[r²SCAN] Sr₂Si₂S₅O (No. 139) (remark: doubtful: the cell and its end members may not have kept one structure): energy of mixing from SrSiO3 and SrSiS3 in the Pm-3m structure = 48.49 meV/atom